interstitial H near SiO₂ on Si-strained Si₀.₇₅Ge₀.₂₅(001), 2.0 Å into the amorphous SiO2 from interface 2, bonded to 1 O at charge +1, bonded to 1 H at charge -1; hybrid DFT (HSE06) (remark: one site in one model; the defect moves or rebonds away from this site); net spin moment (charge state 0): 1 μB; length of the H atom's shortest bond, to H (charge state 0): 0.742 Å; intrinsic atomic orbital (IAO) charge of the H atom (charge state 0): 0.03 e; largest Hirshfeld spin of one atom, on Si (charge state 0): 0.53 μB
W on Ga's site with added F near the interface of amorphous SiO2 on amorphous InGaZnO4 (model 2), 6.8 Å into the amorphous InGaZnO4 from interface 1; hybrid DFT (HSE06) (remark: one site in one model); net spin moment (charge state +2): 0.00 μB
free-standing 2H-WSe₂ monolayer with Sb at the W site; hybrid DFT (HSE06) (remark: such sites, shapes and spins missed their lab check); net spin moment (charge -2): 1 μB; distance from the Sb atom to its nearest neighbour, Se (charge -2): 2.68 Å; Bader charge of the Sb atom (charge -2): 1.19 e
an adatom of In on free-standing monolayer 1T-PtSe2; hybrid DFT (HSE06) (remark: such sites, shapes and spins missed their lab check); net spin moment (charge +1): 0.0 μB; distance from the In atom to its nearest neighbour, Se (charge +1): 3.13 Å; height of the In atom above the sheet's outer atomic plane (charge +1): 2.31 Å; Bader charge of the In atom (charge +1): 0.73 e; net spin moment (charge 0): 1 μB; distance from the In atom to its nearest neighbour, Se (charge 0): 2.92 Å
near-interfacial V_O defect with one N atom added, a-Al₂O₃ on a-In₃GaZn₂O₈, 0.4 Å into the amorphous In3GaZn2O8 from interface 1; hybrid DFT (HSE06) (remark: one site in one model; the passivant doesn't stay bonded at the defect); net spin moment (charge state +2): 3 μB; intrinsic atomic orbital (IAO) charge of the N atom (charge state +2): -0.02 e; largest Hirshfeld spin of one atom, on N (charge state +2): 2.53 μB
V_O–2H complex near the interface of a-Al₂O₃ on a-InGaZnO₄, 2.0 Å into the amorphous Al2O3 from interface 1; hybrid DFT (HSE06) (remark: one site in one model); net spin moment (charge state +2): 0.00 μB
interstitial H near the interface of Al2O3 on As-terminated In0.5Ga0.5As(001), 1.3 Å into the In0.5Ga0.5As from interface 2, the lower As-terminated (001) face of In0.5Ga0.5As against Al2O3, bonded to 1 As at charge +1, bonded to 1 As at charge -1; hybrid DFT (HSE06) (remark: one site in one model; a charge may be bound only by the small cell); net spin moment (charge state 0): 1 μB; length of the H atom's shortest bond, to As (charge state 0): 1.515 Å; intrinsic atomic orbital (IAO) charge of the H atom (charge state 0): 0.01 e; largest Hirshfeld spin of one atom, on As (charge state 0): 0.29 μB
free-standing 2H-WS₂ monolayer with P at the S site; hybrid DFT (HSE06) (remark: such sites, shapes and spins missed their lab check); net spin moment (charge +1): 0.0 μB; distance from the P atom to its nearest neighbour, W (charge +1): 2.41 Å; Bader charge of the P atom (charge +1): -0.50 e; net spin moment (charge 0): 1 μB; distance from the P atom to its nearest neighbour, W (charge 0): 2.38 Å; Bader charge of the P atom (charge 0): -0.50 e
Al-for-Si substitution at an undercoordinated Si site (three Si–N back bonds, one dangling bond) near the interface in SiO₂-capped Si₃N₄, 2.0 Å into the amorphous Si3N4 from interface 1; hybrid DFT (HSE06) (remark: one site in one model); net spin moment (charge state -3): 1 μB; length of the Al atom's shortest bond, to N (charge state -3): 1.847 Å; intrinsic atomic orbital (IAO) charge of the Al atom (charge state -3): 0.68 e; largest Hirshfeld spin of one atom, on Al (charge state -3): 0.61 μB
Si dangling bond (backed by one Ge, one O and one Si) with Al in place of the Si near the interface of HfO2/SiO2 on Si0.75Ge0.25(001) strained to Si, 0.6 Å into the Si0.75Ge0.25 from interface 1, the upper (001) face of Si0.75Ge0.25 against SiO2; hybrid DFT (HSE06) (remark: one site in one model); net spin moment (charge state 0): 0.00 μB; length of the Al atom's shortest bond, to O (charge state 0): 1.702 Å; intrinsic atomic orbital (IAO) charge of the Al atom (charge state 0): 0.73 e
interstitial O near the interfaces of the Si(001)/SiO₂/HfO₂ stack, 1.4 Å into the amorphous SiO2 from interface 1, the upper (001) face of Si against SiO2, bonded to 2 Si at charge 0; hybrid DFT (HSE06) (remark: one site in one model; the defect moves or rebonds away from this site); net spin moment (charge state 0): 0.00 μB; length of the O atom's shortest bond, to Si (charge state 0): 1.609 Å; intrinsic atomic orbital (IAO) charge of the O atom (charge state 0): -0.91 e
extra H atom at an interstitial site near the amorphous HfO₂/amorphous In₃GaZn₂O₈ interface, 0.1 Å into the amorphous HfO2 from interface 2, bonded to 1 O at charge +1, bonded to 1 Hf + 1 In at charge -1; hybrid DFT (HSE06) (remark: one site in one model); net spin moment (charge state +1): 0.00 μB; length of the H atom's shortest bond, to O (charge state +1): 0.961 Å; intrinsic atomic orbital (IAO) charge of the H atom (charge state +1): 0.39 e
interstitial C near the interface of SiO2 on the polar faces of 4H-SiC, 4.2 Å into the 4H-SiC from interface 1, the Si face, (0001), of 4H-SiC against SiO2, bonded to 1 C + 2 Si at charge +2, bonded to 1 C + 3 Si at charge -2; hybrid DFT (HSE06) (remark: one site in one model; its depth differs with its charge); net spin moment (charge state -1): 1 μB; length of the C atom's shortest bond, to C (charge state -1): 1.421 Å; intrinsic atomic orbital (IAO) charge of the C atom (charge state -1): -0.87 e; largest Hirshfeld spin of one atom, on C (charge state -1): 0.44 μB
interstitial H near the interface of HfO2 on In-terminated InP(001), 1.5 Å into the InP from interface 2, the lower cation-terminated (001) face of InP against HfO2, bonded to 1 P at charge +1, bonded to 1 P at charge -1; hybrid DFT (HSE06) (remark: one site in one model); net spin moment (charge state +1): 0.00 μB; length of the H atom's shortest bond, to P (charge state +1): 1.406 Å; intrinsic atomic orbital (IAO) charge of the H atom (charge state +1): 0.01 e
O dangling bond on an O with a single Hf neighbor near the interface of amorphous HfO₂ on single-layer MoS₂, 2.0 Å into the amorphous HfO2 from interface 1; HSE06+D3(BJ) (remark: one site in one model); net spin moment (charge state +1): 0.00 μB; length of the O atom's shortest bond, to O (charge state +1): 1.44 Å; intrinsic atomic orbital (IAO) charge of the O atom (charge state +1): -0.43 e
Si₃N₄/Si(001) interface with a nearby nitrogen vacancy, 2.3 Å into the amorphous Si3N4 from interface 2, at a site bonded to 3 Si; hybrid DFT (HSE06) (remark: one site in one model); net spin moment (charge state 0): 1 μB; shortest distance across the vacancy, Si-Si (charge state 0): 2.49 Å; largest Hirshfeld spin of one atom, on Si (charge state 0): 0.21 μB